Simulation summary

Ti2FeIr2PdZnGa (space group I212121), +2.4% uniaxial strain along [100] / PBEsol / density of states within about 0.4 eV of the Fermi energy 0.454 states/eV per atom / spin polarisation of the electronic states near the Fermi level 9.63 % / largest atomic spin magnetic moment 0.222 μ_B / strain energy per atom 3.789 meV atom⁻¹ / σ_uniaxial (tensile > 0) 1.887 GPa
Sr6TaSe8 (space group Fm-3m) / SOGGA / density of states within about 0.4 eV of the Fermi energy 0.433 states/eV per atom